Simulation summary

DFT-LDA run on rocksalt tin selenide (space group Fm3̄m), -1.2% uniaxial strain along [110] finished: strain energy per atom = 0.812 meV atom⁻¹, uniaxial stress (+ tensile, − compressive) = -0.764 GPa
rVV10 run on Mo2CrS2Se4 (space group P3m1), -3% biaxial strain in the (0001) plane (remark: not the ground state; doubtful) finished: strain energy per atom = 23.87 meV atom⁻¹, average in-plane normal stress (+ tensile, − compressive) = -6.653 GPa
PET-OMAD-S (machine-learned potential) run on Ag₂B₂S₂SeTe (space group C2), +3.6% biaxial strain in the (001) plane, other dimensions held finished: strain energy per atom = 21.53 meV atom⁻¹, average in-plane normal stress (+ tensile, − compressive) = 5.007 GPa
r²SCAN run on lutetium tantalate (space group P2/c), +1.6% uniaxial strain along [010] finished: strain energy per atom = 0.697 meV atom⁻¹, uniaxial stress (+ tensile, − compressive) = 1.021 GPa
GGA-PBEsol run on HgNa₂Se₂ (space group I4/mmm), +0.8% biaxial strain in the (001) plane finished: strain energy per atom = 0.575 meV atom⁻¹, average in-plane normal stress (+ tensile, − compressive) = 0.388 GPa
DFT-LDA run on CsRbCd2P2 (space group P4mm), +1.6% biaxial strain in the (001) plane finished: strain energy per atom = 2.783 meV atom⁻¹, average in-plane normal stress (+ tensile, − compressive) = 1.086 GPa
rVV10 run on Zr2SnS2Se4 (space group P3m1), +1.2% uniaxial strain along [11-20] finished: strain energy per atom = 1.108 meV atom⁻¹, uniaxial stress (+ tensile, − compressive) = 1.157 GPa
r²SCAN run on BiFTe (space group P6₃mc), +2% biaxial strain in the (0001) plane, other dimensions held finished: strain energy per atom = 6.741 meV atom⁻¹, average in-plane normal stress (+ tensile, − compressive) = 1.856 GPa
PET-OMat-S (machine-learned potential) run on Al₃InN₄ (space group Amm2), -2.4% uniaxial strain along [100], other dimensions held finished: strain energy per atom = 7.257 meV atom⁻¹, uniaxial stress (+ tensile, − compressive) = -8.289 GPa
GGA-PBEsol run on L10 AuCu (space group P4/mmm), -2.4% uniaxial strain along [001] (remark: doubtful: the k-mesh, or the interpolation on it, may be too coarse) finished: strain energy per atom = 2.501 meV atom⁻¹, uniaxial stress (+ tensile, − compressive) = -1.023 GPa
GGA-PBEsol run on indium tantalate (space group Cmmm), +3% biaxial strain in the (001) plane finished: strain energy per atom = 20.02 meV atom⁻¹, average in-plane normal stress (+ tensile, − compressive) = 8.794 GPa
GGA-PBEsol run on β-Ga2Se3 (space group Cc), +1.6% biaxial strain in the (001) plane finished: strain energy per atom = 2.788 meV atom⁻¹, average in-plane normal stress (+ tensile, − compressive) = 1.093 GPa
GGA-PBEsol run on AgLiO₄Sr₂ (space group P4/mmm), +3% uniaxial strain along [001] finished: strain energy per atom = 5.484 meV atom⁻¹, uniaxial stress (+ tensile, − compressive) = 4.518 GPa
BEEF-vdW run on 2H-tin disulfide (space group P3̄m1), -1.6% biaxial strain in the (10-10) plane finished: strain energy per atom = 2.836 meV atom⁻¹, average in-plane normal stress (+ tensile, − compressive) = -1.103 GPa
SCAN+rVV10 run on In₂O₆TiZn (space group R3), -1.5% uniaxial strain along [0001] finished: strain energy per atom = 1.502 meV atom⁻¹, uniaxial stress (+ tensile, − compressive) = -2.666 GPa
PET-OMat-S (machine-learned potential) run on monoclinic Ba₂BiO₆Ta, +3% biaxial strain in the (100) plane, other dimensions held finished: strain energy per atom = 25.36 meV atom⁻¹, average in-plane normal stress (+ tensile, − compressive) = 7.630 GPa
SevenNet-0 (machine-learned potential) run on AsIn₆P₄Sb (space group Cm), -3% biaxial strain in the (010) plane finished: strain energy per atom = 12.47 meV atom⁻¹, average in-plane normal stress (+ tensile, − compressive) = -2.307 GPa
GFN1-xTB (tight binding) run on AlInP₂ (space group P4̄m2), +1.5% biaxial strain in the (110) plane, other dimensions held finished: strain energy per atom = 4.849 meV atom⁻¹, average in-plane normal stress (+ tensile, − compressive) = 2.104 GPa
GGA-PBEsol run on BNbO₄ (space group F4̄3m), +2% biaxial strain in the (001) plane, other dimensions held finished: strain energy per atom = 12.41 meV atom⁻¹, average in-plane normal stress (+ tensile, − compressive) = 5.240 GPa
MACE-MPA-0 (machine-learned potential) run on wolframite-type nickel molybdate, +1% biaxial strain in the (010) plane (remark: not the ground state) finished: strain energy per atom = 1.766 meV atom⁻¹, average in-plane normal stress (+ tensile, − compressive) = 2.528 GPa
MACE-MPA-0 (machine-learned potential) run on AlGa₃N₄ (space group P4̄3m), -0.8% uniaxial strain along [001] finished: strain energy per atom = 0.326 meV atom⁻¹, uniaxial stress (+ tensile, − compressive) = -1.120 GPa
GGA-PBEsol run on PbSSeSn (space group P2/m), +1.6% biaxial strain in the (010) plane finished: strain energy per atom = 4.293 meV atom⁻¹, average in-plane normal stress (+ tensile, − compressive) = 1.593 GPa
r²SCAN run on B₂PSb (space group R3m), +4.5% biaxial strain in the (11-20) plane finished: strain energy per atom = 55.99 meV atom⁻¹, average in-plane normal stress (+ tensile, − compressive) = 12.40 GPa
GGA-PBEsol run on Ge₃Si (space group P3m1), +2% biaxial strain in the (0001) plane, other dimensions held finished: strain energy per atom = 10.07 meV atom⁻¹, average in-plane normal stress (+ tensile, − compressive) = 3.458 GPa
r²SCAN run on Al6P5As (space group C222), +0.8% uniaxial strain along [010] finished: strain energy per atom = 0.385 meV atom⁻¹, uniaxial stress (+ tensile, − compressive) = 0.748 GPa
PBEsol+D3(BJ) run on AlPSi (space group P3m1), -1.5% biaxial strain in the (0001) plane finished: strain energy per atom = 5.771 meV atom⁻¹, average in-plane normal stress (+ tensile, − compressive) = -3.098 GPa
r²SCAN run on GeSi₂ (space group I4₁/amd), +2% uniaxial strain along [100], other dimensions held finished: strain energy per atom = 4.601 meV atom⁻¹, uniaxial stress (+ tensile, − compressive) = 3.579 GPa
PET-MAD-S 1.6 (machine-learned potential) run on Al₂SSe₂ (space group Cc), +2% biaxial strain in the (010) plane, other dimensions held finished: strain energy per atom = 4.915 meV atom⁻¹, average in-plane normal stress (+ tensile, − compressive) = 1.553 GPa
OFR2 run on cubic TiS2 (space group Fd-3m), -0.75% biaxial strain in the (110) plane finished: strain energy per atom = 0.990 meV atom⁻¹, average in-plane normal stress (+ tensile, − compressive) = -0.877 GPa
GGA-PBEsol run on Ag₂CdGeSe₃Te (space group Cm), +1.6% biaxial strain in the (010) plane, other dimensions held finished: strain energy per atom = 4.906 meV atom⁻¹, average in-plane normal stress (+ tensile, − compressive) = 1.764 GPa
MACE-MPA-0+D3(BJ) (machine-learned potential) run on In3GaSe4 (space group R3m), -0.8% uniaxial strain along [11-20] finished: strain energy per atom = 0.347 meV atom⁻¹, uniaxial stress (+ tensile, − compressive) = -0.487 GPa
r²SCAN run on CdHg₂S₅SeZn₃ (space group Cm), +1.2% biaxial strain in the (001) plane finished: strain energy per atom = 2.297 meV atom⁻¹, average in-plane normal stress (+ tensile, − compressive) = 1.326 GPa